compound & space group & theory & mean atomic volume [Å^3/atom] \\
\hline
IrPtNi4Al6 & I4mm & PET-OMat-S (machine-learned potential) & 12.9 \\
Mo3Se2S2 & C2/m, monoclinic & PET-OMat-S (machine-learned potential) & 17.7 \\